Calculated properties

Crystal; Symmetry; Method; Remark; E_form [eV/atom]
ZrMoZn4; F-43m; HSE06; doubtful: it includes the strain energy of another functional's geometry; -0.16